{"compound": "hexagonal 2H-WS2 (P63/mmc) with W sites 4.17% occupied by V (7.7×10²⁰ dopants/cm³)", "system": "bulk layered material, ordered neutral dopants, lattice constants fixed at pristine r2SCAN+rVV10 values, SOC neglected", "method": "TASK on r2SCAN+rVV10 geometries", "remark": "not checked against measurements", "mean E − E_VBM of the V d level in the CB [eV]": 1.82, "V d-band minimum in the conduction band (relative to E_V) [eV]": 1.34, "upper limit of the conduction-band V d level above the valence band maximum (VBM) [eV]": 1.95, "occupancy of the V d level in the conduction band [%]": 0.0, "percentage vanadium character of the resonant V d level in the conduction band [%]": 35}